| Formula | Symmetry | Method | net magnetization [μB per atom] |
|---|---|---|---|
| ScWTcOs | F-43m | r²SCAN | 0.00 |
| LiMo2H3 | P-3m1 | r²SCAN | 0.00 |
| AgSe2 | Pnnm | GGA-PBEsol | 0.00 |
| ordered CuPSe0.5S0.5 | P2_1 | r²SCAN | 0.00 |